## P4/nmm LaCuOSe(100) on F-43m GaAs(110)
r²SCAN+rVV10 results
work of separation per unit area: 0.545 J/m²
minimum interfacial distance: 2.52 Å
interfacial dipole energy: -1.12 eV